Pd3ZnO6 [Cmmm] by hybrid DFT (HSE06) -> calculated width of the largest electronic gap close to EF 1.084 eV, calculated electronic gap between occupied and empty levels 1.084 eV
trigonal BiCs2F6(10-10) [P-3m1, trigonal], 11.2 Å thick film by DFT (r2SCAN) (remark: doubtful: the average over energy may be far from the value at the Fermi level itself, and can even change the other way) -> density of states within about 0.2 eV of the Fermi energy 0.561 states/eV per atom
hexagonal IrTiGe [P-62c, hexagonal], Vac_Ir^{0} (10-fold site), 36-site supercell by DFT (r2SCAN) -> average nearest-neighbor outward relaxation at the defect site -0.047 Å, maximum host-atom displacement 0.139 Å
cubic RuMn4Ta [F-43m, cubic], Ta_Ru^{0}, 24-site supercell by MN15-L (remark: doubtful: the average over energy may be far from the value at the Fermi level itself, and can even change the other way) -> density of states within about 0.4 eV of the Fermi energy 1.037 states/eV per atom
rhombohedral SnCaNa2Br6 [R3, rhombohedral], Mg_Na (site 2 of 2), 1 of 6 replaced by revM06 (remark: doubtful) -> calculated width of the largest electronic gap close to EF 3.181 eV
anti-CdCl2-type Y2C by WC (remark: doubtful: the average over energy may be far from the value at the Fermi level itself, and can even change the other way) -> density of states within about 0.2 eV of the Fermi energy 0.938 states/eV per atom
tetragonal Cd2GeSiP4 [I-4, tetragonal] by DFT (r2SCAN) -> direction-averaged hole mass mh (harmonic mean) 0.270 m_0, G_VRH 41.06 GPa, Young's modulus (Voigt–Reuss–Hill average) 104.9 GPa, elastic constant C11 120.5 GPa, elastic constant C12 56.33 GPa, elastic constant C13 62.65 GPa
Sr2ZnO2I2 [I4/mmm] by DFT-LDA -> direction-averaged hole mass mh (harmonic mean) 0.736 m_0
tetragonal AuRu4Sc5(110) [P4/mmm, tetragonal], 9.1 Å thick film by hybrid DFT (HSE06) -> density of states within about 0.2 eV of the Fermi energy 0.596 states/eV per atom
tetragonal In2RhIr [P4/mmm, tetragonal] by hybrid DFT (HSE06) -> density of states within about 0.4 eV of the Fermi energy 0.323 states/eV per atom
triclinic TiZr3Mg4O12 [P-1, triclinic] by hybrid DFT (HSE06) -> average volume per atom 11 Å3/atom
orthorhombic Ag2CaSi2 [Fmmm, orthorhombic] by DFT (r2SCAN) -> average volume per atom 19 Å3/atom
Mg2NiBr6 [C2/m], sheet, 1 layer by DFT-LDA -> electron affinity 5.9 eV
monoclinic AlZn3Ca2(010) [Cm, monoclinic], 6.7 Å thick film by SOGGA -> calculated band gap Eg 0.0 eV
cubic AlFeCo2 [Fm-3m, cubic], W_Al, 1 of 8 replaced by MS-B86bl -> density of states within about 0.4 eV of the Fermi energy 0.249 states/eV per atom, spin polarisation in the vicinity of the Fermi level 50.25 %, total spin moment per cell 43 Bohr magnetons, maximum local spin moment 2.895 Bohr magnetons
Ta2WMn [Pmma], (001) surface, 8.8 Å film by DFT (PBEsol) -> density of states within about 0.2 eV of the Fermi energy 0.829 states/eV per atom